Calculated properties

Formula  Symmetry  Method  Mean density of states in a window of roughly ±0.2 eV centred on EF [states/eV per atom]
Nb2PdNiZn2In2  P-4m2  vdW-DF-cx  0.832